Calculated properties

| formula | symmetry | system | theory | volume [A^3/atom] |
|---|---|---|---|---|
| BeZnTe2 | P-4m2 | -0.75% biaxial strain in the (001) plane | WC | 24.6 |